Calculated properties

Al1 Ru1 Ti1 (#107)
functional: TM
net spin moment: 0.26 μ_B/atom

Al1 Co1 Mn2 (#216), ε_[001] = +0.5%, uniaxial
functional: r²SCAN
net spin moment: 2.00 μ_B/atom
expt.: unstrained Al1 Co1 Mn2 (inverse Heusler, F-43m): saturation moment per atom 0.5 μB

B1 chromium monocarbide, (110) in-plane biaxial strain of -0.8%
functional: r²SCAN
net spin moment: 0.94 μ_B/atom

Co1 Fe2 Pt2 (#107)
functional: LDA
net spin moment: 1.59 μ_B/atom

MnZn4 (Im-3m)
functional: GGA-PBEsol
remark: not the ground state
net spin moment: 0.00 μ_B/atom

FeCo3Cu2 (P2/m)
functional: r²SCAN
net spin moment: 1.42 μ_B/atom

S2 Sn1 Te2 V1 (#156)
functional: LDA
net spin moment: 0.05 μ_B/atom

Cd1 Cl6 V2 (#12)
functional: LDA
remark: not the ground state
net spin moment: 0.67 μ_B/atom

TaVMoS6 (P3m1)
functional: rVV10+SOC
net spin moment: 0.10 μ_B/atom

Ni2 Pd1 Pt1 (#123)
functional: HSE
net spin moment: 0.74 μ_B/atom

Al1 Ir2 Mn1 (#123)
functional: HSE
net spin moment: 1.12 μ_B/atom

Co1 Cr1 Se2 (#162)
functional: r²SCAN
net spin moment: 1.25 μ_B/atom

Fe1 Ge3 Rh4 (#123)
functional: HSEsol
net spin moment: 0.53 μ_B/atom

L12 Pt3Ni (#221)
functional: SCAN
remark: doubtful
net spin moment: 0.39 μ_B/atom

rhombohedral lanthanum orthoferrite
functional: vdW-DF2
net spin moment: 0.61 μ_B/atom
expt.: LaFeO3 (orthorhombic perovskite, Pnma): saturation moment per atom 0.0088 μB (single crystal, in a saturating field, weak ferromagnetic moment of canted antiferromagnet, bulk)

I1 Li1 Ni2 O6 (#146)
functional: r2SCAN+rVV10
net spin moment: 0.00 μ_B/atom

Fe1 Ge2 Ir1 Sr1 (#119)
functional: HSE
remark: doubtful: the cells may be in different spin or electronic states, so their differences needn't come from the stated change
net spin moment: 0.47 μ_B/atom

Mn2AlB2 MAB phase (Cmmm)
functional: r2SCAN+rVV10
net spin moment: 0.19 μ_B/atom

Er1 Mg4 Sr1 (#119)
functional: GGA-PBEsol
net spin moment: 0.40 μ_B/atom

Cr5 Pb1 (#65)
functional: GGA-PBEsol
remark: doubtful
net spin moment: 0.35 μ_B/atom

Fe3 Ni5 (#10)
functional: r²SCAN
net spin moment: 1.54 μ_B/atom

alpha-oxygen (#12), at p = 4.5 GPa
functional: r2SCAN+D3(BJ)+SOC
net spin moment: 1.00 μ_B/atom

Ag2 Co1 Cu1 N2 Sr4 (#139)
functional: r2SCAN+rVV10
net spin moment: 0.15 μ_B/atom

VWSe3Te (P3m1), on the lattice of TaWSe3Te
functional: HSE06+D3(BJ)
net spin moment: 0.17 μ_B/atom